DFT results

hexagonal WSi2 / a fit to the RPA's screening (on r2SCAN's bands) / screening parameter μ: 1.48 Å⁻¹